First-principles data

* hydrogenated amorphous silicon carbon nitride (SiCN:H) with 21 at.% H (model composition Si46N32C26H28), reaction Si-C + HCl → Si-Cl + H-C of one molecule with one Si-C bond, at one 1.96 Å bond picked for a low transition state and as typical, with the attacked Si bonded to 2 N and 2 C, and the leaving C to 1 H and 3 Si at angles of 106°, 114° and 120° to the bond: r2SCAN+rVV10 (remark: barely checked against measurements; the glass is a bond-switching model; this glass's gap and easiest reactions may be those of defects; probably about 0.2 eV too low, to judge by coupled cluster on molecules) reaction barrier measured from the free molecule and the empty glass 0.44 eV, transition-state energy above the molecule's lowest state beside the bond 1.01 eV
* vitreous TiSi2O6, reaction Ti-O + NH3 → Ti-NH2 + H-O of one molecule with one Ti-O bond, at one 1.79 Å bond picked as typical, with the attacked Ti bonded to 5 O, and the leaving O to 2 Ti at an angle of 120° to the bond: PBE0-D3(BJ) on r2SCAN+rVV10 geometries (remark: barely checked against measurements; a learned potential made the glass; probably about 0.2 eV too low, to judge by coupled cluster on molecules; the search is unsure in glasses with a metal; the attacked bond doesn't fully break; a higher saddle may lie on the way) reaction barrier measured from the free molecule and the empty glass 1.07 eV
* vitreous Ga2O3, reaction Ga-O + NH3 → Ga-NH2 + H-O of one molecule with one Ga-O bond, at one 1.79 Å bond picked for a low transition state and for a low product, with the attacked Ga bonded to 4 O, and the leaving O to 2 Ga at an angle of 103° to the bond: PBE0-D3(BJ) on r2SCAN+rVV10 geometries (remark: barely checked against measurements; a learned potential made the glass; other bonds change too; probably about 0.2 eV too low, to judge by coupled cluster on molecules; the search is unsure in glasses with a metal; the attacked bond doesn't fully break; includes a lasting rearrangement of the glass) reaction barrier measured from the free molecule and the empty glass -0.21 eV
* amorphous SiO2 of low density, reaction Si-O + NH3 → Si-NH2 + H-O of one molecule with one Si-O bond, lowest found in a search over such bonds: PBE0-D3(BJ) on r2SCAN+rVV10 geometries (remark: barely checked against measurements; the glass is a bond-switching model; probably about 0.2 eV too low, to judge by coupled cluster on molecules) reaction barrier measured from the free molecule and the empty glass 0.57 eV